Formula	Symmetry	Case	Functional	Remark	Result
monoclinic HfO2	P21/c	Si on Hf's site next to a vacancy of O, on the O site with 3 Hf neighbours at a mean 2.08 Å, net spin 1 μB at charge -1 and 0 μB at charge -2	DD-r2SCAN	such barriers missed their lab check, and real ones can be far lower	classical barrier for electron capture at charge state -1 (configuration-coordinate diagram) 0.00 eV; Eb (Marcus), electron capture, q = -1 0.00 eV
dissociation of adsorbed Ni(CH2CHCH2) into adsorbed Ni and adsorbed CH2CHCH2 on Si-terminated NiSi2(111) precovered with 7.8 Si atoms/nm²	-	supercell area of 1.15 nm²	RPBE//rev-vdW-DF2	the surface itself rearranges; the saddle has no imaginary mode on a rigid slab; DFT didn't follow the whole path	activation energy (Ea) relative to the adsorbed reactant state 1.05 eV; Ea of the reverse step, with the products adsorbed apart as the reference 1.37 eV
B interstitial inside the layer of free-standing monolayer 1T-HfS2	-	-	HSE06	depends on the cell's size; not checked against measurements	binding energy of the free neutral atom to the sheet (positive if bound) 2.90 eV
hexagonal La2O3	P-3m1	substitutional cobalt on the lanthanum site (CoLa), charge -1, spin 3/2, about C3v symmetry, nucleus: O with 1 Co at 2.00 Å and 3 La at 2.43 to 2.49 Å, 2.0 Å from the atom with the most spin, mean of 3 alike	HSE06	-	oxygen-17 hyperfine interaction tensor eigenvalue closest to zero -4.96 MHz; oxygen-17 hyperfine interaction tensor eigenvalue with the middle absolute value -9.22 MHz; oxygen-17 hyperfine interaction tensor eigenvalue farthest from zero -10.9 MHz; core-polarization contribution to the ¹⁷O isotropic hyperfine coupling constant 2.42 MHz
zinc-blende GaSb	F-43m	magnesium interstitial (Mg(i)), charge state +2	PBEsol (partly with r2SCAN force constants) + T-matrix	not checked against measurements; the defect's scattering is probably a little low; a charged defect's resonance can depend on the cell's size; the host's gap nearly or wholly closes in this functional	lowest resonant phonon-scattering frequency, sharp or broad, from the scattering phase shifts 2.5 THz
bare Ge(100), with buckled dimers (p(2×2))	-	reaction Ti(NMe2)3* → Ti(NMe2)2* + NMe2* (further dissociation; following Ti(NMe2)4 → Ti(NMe2)3* + NMe2*; the grafted Ti is bonded to one Ge of the surface), 1.28 nm² supercell	r2SCAN+rVV10	not checked against measurements; the reference surface isn't in its lowest form	activation energy 3.10 eV; activation energy of the reverse reaction 0.07 eV
F_O in amorphous In-Ga-Zn-O (In:Ga:Zn = 1:4:1)	-	at an O site with original bond lengths of 1.85, 1.90 and 2.13 Å (Ga–O) and 2.20 Å (Zn–O)	HSE06	a learned potential made the glass; not checked against measurements; one site in one model	Fermi level, counted upwards from the conduction band minimum, at which the ion takes two electrons and parts into a neutral O vacancy and a distant ion (charge +1) 0.46 eV
InF3 (01-12) surface	-	reaction In* + NMe3(g) → In(NMe3)* at a top In atom (originally bonded to 6 F), 1.17 nm² supercell	HSE06-D3(BJ)//r2SCAN+rVV10	not checked against measurements; a state may be metastable	energy change on ligand uptake -1.16 eV
amorphous In-Ga-O with In:Ga = 1:5	-	Ga atom (neighbours O at 1.86, 1.90, 1.90, 1.91 and 2.05 Å; nearest metal Ga at 2.67 Å; 2.1 Å from the defect) at an O vacancy (charge +2; the missing O was bonded to 3 Ga; nearest metals Ga at 2.1 Å, Ga at 2.5 Å, Ga at 2.8 Å, Ga at 3.1 Å and Ga at 3.2 Å)	LAK on r2SCAN geometries	such values missed their lab check; a learned potential made the glass	⁷¹Ga quadrupole coupling C_Q (eQV_zz/h) 25.1 MHz; quadrupolar asymmetry parameter ηQ 0.84
bixbyite Y2O3	-	substitutional silicon on the yttrium site (SiY), Y site with 6 O ligands, mean bond length 2.28 Å, net spin moment 1 μB when the charge is +2 and 0 μB when it is +1	r2SCAN	the host also self-traps holes; such energies were too low in their lab check	vertical photoionisation energy for hole release from charge state +2 1.12 eV
(101) surface of α-cristobalite SiO2 with 4.9 Q³ silanols/nm²	-	band of the O-H stretch of hydrogen-bonded OH bonded to Si (the lower in wavenumber of 2 such; one mode per cell) at the reacting site after the step O-Ru(EtCp)* + N2H4 → O-Ru(NHNH2)* + EtCpH (earlier: Ru(EtCp)(dmpd) binds at O-H and loses dmpd as Hdmpd; dmpd = 2,4-dimethylpentadienyl), 1.6 nm² surface cell	rev-vdW-DF2	not checked against measurements; the product may have lower forms	IIR per cell (E ⊥ surface) 520 km/mol
Ru	P63/mmc	brittle cleavage along a (0001) sheet of Mo solutes occupying Ru lattice sites, Γ_Mo = 3.95 nm⁻² (1 per 4 primitive 2D cells), cell charge q = 0, cleaved between atomic planes spaced by 2.13 Å	r2SCAN+rVV10 on r2SCAN geometries	not checked against measurements	relaxed cleavage energy (sum over both faces) 6.56 J/m^2
a bilayer of GaSe-type GaInS2 (S-In-Ga-S from the bottom) on PtSe2 sliding from AbC AbbA to AbC BccB stacking	-	sites lettered from the bottom, anions in capitals, strained to a common lattice	r2SCAN+rVV10	not checked against measurements	interlayer binding energy (in AbC BccB stacking) 16.65 meV/Å²; E_barrier for interlayer sliding out of AbC BccB stacking 17.22 meV per unit cell; sliding barrier per area (out of AbC BccB stacking) 1.454 meV/Å²; ΔE_slide out of AbC AbbA stacking 13.76 meV per unit cell
cation–anion codoped Pca2₁ ZrO2 (Y on 6.25% of cation sites, H on 3.12% of anion sites)	-	zero pressure, single Zr30Y2O62H2 SQS realization, uniform (no nucleation or domain walls) switching through the tetragonal phase	PBEsol	not checked against measurements	energy barrier to polarisation reversal, ΔEb 39.9 meV per formula unit; relative energy of the reversed state (initial state = 0, dopants not redistributed) 16.4 meV per formula unit; ½ΔP on switching, c-axis component 49.9 μC/cm2
β-Ga2O3	C2/m	Li on Ga's site next to Si on Ga's site, charge +1, spin 1, on the Ga site with 4 O at a mean 1.84 Å and the Ga site with 4 O at a mean 1.84 Å, about C1 symmetry, nucleus: Ga with 6 O at 1.93 to 2.07 Å, 2.03 Å from the atom with the most spin	DD-PBE0 on HSE06 geometries	the isotropic part lacks core polarization	isotropic hf interaction constant a of ⁶⁹Ga -31.1 MHz; axial hyperfine coupling constant b of ⁶⁹Ga (with A∥ = a + 2b) -0.41 MHz
amorphous 1:3:2 indium-gallium-zinc oxide	-	Ga atom (neighbours O at 1.80, 1.85, 1.85 and 1.91 Å; nearest metal Zn at 2.85 Å; 2.08 Å from the defect) at an O vacancy (charge +2; the missing O was bonded to 3 Ga and 1 Zn; nearest metals Ga at 2.1 Å, Ga at 2.3 Å, Ga at 2.3 Å, Zn at 2.4 Å and Ga at 3.0 Å)	r2SCAN	such values missed their lab check; a learned potential made the glass; the sign means little, as η is near 1	⁷¹Ga quadrupole coupling C_Q (eQV_zz/h) -21.8 MHz; quadrupolar asymmetry parameter ηQ 0.96
N2 as a molecular interstitial in an amorphous In2O3 matrix	-	averaged over sites neighbouring voids	DD-PBE0 + transition-state theory with r2SCAN prefactors	a learned potential made the glass; not checked against measurements; a lower hop is often missed; one hop doesn't show how mobile it is	log10 of the lowest-barrier hop's rate per second, charge 0, N2 moving to another site, at 100 °C -7.2; log10 of the lowest-barrier hop's rate per second, charge 0, N2 moving to another site, at 250 °C -1.6; log10 of the lowest-barrier hop's rate per second, charge 0, N2 moving to another site, at 400 °C 1.5
polar Pca2₁ Hf0.75Zr0.25O2 containing Ga on 12.5% of cation sites together with compensating O-site vacancies on 3.12% of O sites	-	σ = 0, Hf21Zr7Ga4O62 SQS (one configuration), monodomain, direction 1 = longest axis, direction 3 = +P defined from the fluorite structure	r2SCAN+rVV10	-	clamped-ion term e33^(0) 0.43 C/m²; e33^int -1.75 C/m²; clamped-ion elastic modulus C33 443 GPa
amorphous hydrogenated silicon-rich nitride (SiN:H) with 13 atomic percent hydrogen (simulation cell Si52N56H16)	-	one H2 molecule, at one cell's bottleneck, in a ring of 7 Si and 6 N atoms, centred 1.87 Å from the nearest atom of the undisturbed glass, closest contact H to Si 1.97 Å	PBE0-D3(BJ) on r2SCAN+rVV10 geometries	not checked against measurements; the glass is a bond-switching model	activation energy for permeation, from the gas phase to the top of the easiest path through the glass 1.43 eV; diffusion barrier (highest point on the lowest-barrier path through the glass, relative to the lowest-energy site) 1.48 eV
a shorted capacitor of wurtzite Ga0.67Sc0.33N (0001) between B-ended TiB2(0001) electrodes	-	8 cation planes thick, ordered alloy with zigzag chains of the rarer cation, AlB2-type TiB2 strained to fit the film, single domain, planes counted from the interface that the polarization points away from	r2SCAN+rVV10	not checked against measurements; the electrode is strained by up to 5.3%; an electrode reconstructed; an interface reacted	N(EF) in cation plane 7 0.019 per eV per cation; N(EF) in cation plane 8 0.056 per eV per cation
Mo(CO)3(ads) → Mo(CO)2(ads) + CO(ads) on Mo5Si3(110) with Si termination	-	-	r2SCAN+rVV10//rev-vdW-DF2	the same calculation in rev-vdW-DF2 missed its lab check; the saddle has no imaginary mode on a rigid slab; the barrier may be too low, as DFT didn't follow the whole path	activation energy (Ea) relative to the adsorbed reactant state 1.75 eV
[TeO2F2]²⁻ anion in water	-	seesaw geometry, singlet state	B3LYP-D4/C-PCM with no outer waters	-	Te–F bond distance 2.161 Å; Te–O(oxo) bond distance 1.873 Å
amorphous ZnSnO3 network	-	reaction Sn-O + NH3 → Sn-NH2 + H-O of one molecule with one Sn-O bond, one representative bond of length 2.03 Å between the attacked Sn (bound to 6 O) and the departing O (bound to 1 Zn and 2 Sn, at 106° and 128° to the bond)	PBE0-D3(BJ) on r2SCAN+rVV10 geometries	barely checked against measurements; a learned potential made the glass; other bonds change too; probably about 0.2 eV too low, to judge by coupled cluster on molecules; the search is unsure in glasses with a metal; the energy may include a settling of the glass; a higher saddle may lie on the way	reaction barrier measured from the free molecule and the empty glass 2.64 eV
oxidation of the Si-H bond of SiH2(NH2)-H by the HO2⁻ anion in aqueous solution, SiH2(NH2)-H modelling H-rich nitride or polysilazane	-	multistep oxidation in 1 M etchant with 3 extra explicit solvent waters	DLPNO-CCSD(T)/CBS//B3LYP-D4 plus ωB97M-V/SMD solvation	this method missed its lab check; no saddle was found, so a constrained structure stands in for it	Gibbs free energy change at 25 °C from the separated reactants to transition state 1 (Si-O bond-forming step) 28.4 kJ/mol